ThCoH4 (P2_1/m) was studied in r²SCAN, where its largest site-resolved magnetic moment equals 0.85 Bohr magnetons, its magnetisation μ0M equals 0.00 T, its unsigned degree of spin polarisation at EF equals 0.0 % and its E(lowest non-FM order) − E(FM) equals -35 meV per magnetic atom.
iron(III) iodide (FeI3) (P-31m) was studied in r2SCAN+rVV10, where its largest site-resolved magnetic moment equals 3.81 Bohr magnetons, its magnetisation μ0M equals 0.00 T and its E(lowest non-FM order) − E(FM) equals -21 meV per magnetic atom.
Within r²SCAN, Mn2NiAuSn2 (P-4m2) is found to have a largest site-resolved magnetic moment of 4.02 Bohr magnetons, a magnetisation μ0M of 0.82 T, an unsigned degree of spin polarisation at EF of 11 % and an E(lowest non-FM order) − E(FM) of 32 meV per magnetic atom.
YMnFeO4 (R3m) was studied in r2SCAN+U, where its largest site-resolved magnetic moment equals 4.04 Bohr magnetons, its magnetisation μ0M equals 0.00 T and its E(lowest non-FM order) − E(FM) equals -128 meV per magnetic atom.
EuLu2ZnAl2 (I4/mmm) was studied in r²SCAN, where its largest site-resolved magnetic moment equals 6.89 Bohr magnetons, its magnetisation μ0M equals 0.00 T, its unsigned degree of spin polarisation at EF equals 0.0 % and its E(lowest non-FM order) − E(FM) equals -7 meV per magnetic atom.
MnGeO4 (I4_1md) was studied in r2SCAN+U+rVV10, where its largest site-resolved magnetic moment equals 2.57 Bohr magnetons, its magnetisation μ0M equals 0.00 T and its E(lowest non-FM order) − E(FM) equals -15 meV per magnetic atom.
Within r²SCAN, barium manganate (BaMnO4) (I4_1/amd) is found to have a largest site-resolved magnetic moment of 0.81 Bohr magnetons, a magnetisation μ0M of 0.11 T, an unsigned degree of spin polarisation at EF of 100 % and an E(lowest non-FM order) − E(FM) of 12.2 meV per magnetic atom.
Within r²SCAN, Li3Eu3Pb2Bi (P-6m2) (remark: the magnetic order is undecided) is found to have a largest site-resolved magnetic moment of 6.93 Bohr magnetons, a magnetisation μ0M of 0.99 T, an unsigned degree of spin polarisation at EF of 87 % and an E(lowest non-FM order) − E(FM) of 4 meV per magnetic atom.
Mn2CoH7 (R-3m) was studied in r²SCAN, where its largest site-resolved magnetic moment equals 3.42 Bohr magnetons, its magnetisation μ0M equals 0.00 T and its E(lowest non-FM order) − E(FM) equals -155 meV per magnetic atom.
Within r2SCAN+rVV10, iron(III) niobate (FeNbO4) (C2/m) is found to have a largest site-resolved magnetic moment of 3.80 Bohr magnetons, a magnetisation μ0M of 0.00 T and an E(lowest non-FM order) − E(FM) of -131 meV per magnetic atom.
LiPt2 (P63/mmc) was studied in r²SCAN, where its largest site-resolved magnetic moment equals 0.17 Bohr magnetons, its magnetisation μ0M equals 0.06 T, its unsigned degree of spin polarisation at EF equals 15 % and its E(lowest non-FM order) − E(FM) equals 1 meV per magnetic atom.
KBaCo2O6 (Pmc2_1) was studied in r²SCAN, where its largest site-resolved magnetic moment equals 2.62 Bohr magnetons, its magnetisation μ0M equals 0.00 T and its E(lowest non-FM order) − E(FM) equals -293 meV per magnetic atom.